* magnesium titanium nitride (MgTi$_4$N$_5$) (space group #71), (001) surface, thickness t = 7.5 Å: r²SCAN+rVV10 density of states N(E) averaged over approximately E$_F$ ± 0.2 eV 0.588 states/eV per atom
* Pd2NiAu (space group R-3m), (11-20) surface, 9.6 Å film: PBEsol density of states N(E) averaged over approximately E$_F$ ± 0.2 eV 1.372 states/eV per atom, highest spin magnetic moment among all atomic sites 0.952 μ_B
* ScRh4 (space group I4/m): PBEsol density of states N(E) averaged over approximately E$_F$ ± 0.2 eV 1.016 states/eV per atom, Hill-averaged shear modulus G$_H$ 108.3 GPa, aggregate Young's modulus Y (VRH) 278.7 GPa, elastic stiffness c11 336.1 GPa, elastic stiffness c12 144.5 GPa, elastic stiffness c13 169.3 GPa
* hafnium copper telluride (Hf$_6$CuTe$_2$) (space group #189), (10$\bar{1}$0) surface, thickness t = 19.5 Å: r2SCAN density of states N(E) averaged over approximately E$_F$ ± 0.2 eV 0.801 states/eV per atom
* intermetallic Y$_2$Pt$_2$In$_3$ (space group #12), (100) surface, thickness t = 9.5 Å: r²SCAN+SOC density of states N(E) averaged over approximately E$_F$ ± 0.2 eV 0.621 states/eV per atom
* intermetallic Co$_2$PtNi$_3$Al$_6$, film, in (100) orientation,, approximately 12 Å in thickness, {102}-oriented in the parent tetragonal frame, iridium in place of the outermost cobalt: HSE12 density of states N(E) averaged over approximately E$_F$ ± 0.2 eV 0.248 states/eV per atom, spin polarization near the Fermi level 0.57 %, highest spin magnetic moment among all atomic sites 1.499 μ_B
* MoPt5 (space group Cmmm), (010) surface, 11.8 Å film: PBEsol density of states N(E) averaged over approximately E$_F$ ± 0.2 eV 1.260 states/eV per atom
* intermetallic Mg$_3$Ga$_2$Al (space group #72), (010) surface, thickness t = 7.1 Å: HSE06 density of states N(E) averaged over approximately E$_F$ ± 0.2 eV 0.379 states/eV per atom
* PtAl4Ge (space group P4/mmm), (101) surface, 13.8 Å film: MS1 density of states N(E) averaged over approximately E$_F$ ± 0.2 eV 0.208 states/eV per atom
* hafnium titanium vanadium nitride (HfTiV$_2$N$_4$) (space group #160), (11$\bar{2}$0) surface, thickness t = 6.0 Å: r2SCAN density of states N(E) averaged over approximately E$_F$ ± 0.2 eV 0.550 states/eV per atom
* intermetallic Fe$_4$CoPt$_3$ (space group #139), (100) surface, thickness t = 9.4 Å: HSE06 (remark: doubtful: the cells may be in different spin or electronic states, so their differences needn't come from the stated change) density of states N(E) averaged over approximately E$_F$ ± 0.2 eV 0.289 states/eV per atom, spin polarization near the Fermi level -30.67 %, highest spin magnetic moment among all atomic sites 3.555 μ_B
* Ni2Sn3 (space group P63/mmc): TASK density of states N(E) averaged over approximately E$_F$ ± 0.2 eV 0.302 states/eV per atom
* intermetallic La$_4$YIn$_5$ (space group #123), (110) surface, thickness t = 10.8 Å: HSE06 density of states N(E) averaged over approximately E$_F$ ± 0.2 eV 0.536 states/eV per atom
* D019 WIr3 (space group P63/mmc), (10-10) surface, 9.5 Å film: HSE06 density of states N(E) averaged over approximately E$_F$ ± 0.2 eV 0.430 states/eV per atom
* intermetallic ScPd$_4$Ga$_2$Al (space group #166), (10$\bar{1}$0) surface, thickness t = 5.1 Å: HSE12 density of states N(E) averaged over approximately E$_F$ ± 0.2 eV 0.265 states/eV per atom
* Nb4V2C3 (space group P31m), (10-10) surface, 18.2 Å film: HISS density of states N(E) averaged over approximately E$_F$ ± 0.2 eV 0.337 states/eV per atom